At the r²SCAN + a wind-force scattering model level, the jump of one host Al atom into a neighboring Al vacancy in AlAu (P2₁/m) (migration between crystallographically equivalent 2e Al sites (shortest contact 2.59 Å, to Au), jump length 2.94 Å, jump vector [-0.11, -0.5, 0.36] in units of the cell vectors, β = 92° setting) (remark: this method missed its lab check) shows a wind effective valence times resistivity, K, with the current parallel to the atomic jump (negative sign for a wind force along the electron flow) of -66 μΩ·cm.
According to RPBE + a wind-force scattering model, the jump of one host Si atom into a neighboring Si vacancy in lanthanum disilicide (I4₁/amd) (jump vector (0, 0, -0.17) in fractional coordinates, jump length 2.34 Å) (remark: the same calculation in r2SCAN missed its lab check; may not be converged; its sign is often wrong in transition metals) has a wind effective valence times resistivity, K, with the current parallel to the atomic jump (negative sign for a wind force along the electron flow) of -305 μΩ·cm.
According to r²SCAN + a wind-force scattering model, the jump of one host Cu atom into a neighboring Cu vacancy in AlCu₃ (Pmmn) (initial site Cu 2b, final site Cu 4e, d = 2.57 Å, fractional Δr = (-0.5, -0.25, 0.17), b > a) (remark: this method missed its lab check) has a wind effective valence times resistivity, K, with the current parallel to the atomic jump (negative sign for a wind force along the electron flow) of -69 μΩ·cm, a product of wind effective charge and resistivity, K = ρZ*_wind, current along the a axis (negative if the atom is pushed with the electrons) of -92 μΩ·cm and a wind effective valence–resistivity product K for current parallel to b (negative for momentum transfer that pushes the atom along the electron flow) of -20 μΩ·cm.
According to PBEsol + a wind-force scattering model, the jump of one host Si atom into a neighboring Si vacancy in hafnium monosilicide (Pnma) (jump vector (0.5, 0, -0.22) in fractional coordinates, jump length 3.63 Å) (remark: the same calculation in r2SCAN missed its lab check; its sign is often wrong in transition metals) has a wind effective valence times resistivity, K, with the current parallel to the atomic jump (negative sign for a wind force along the electron flow) of 91 μΩ·cm.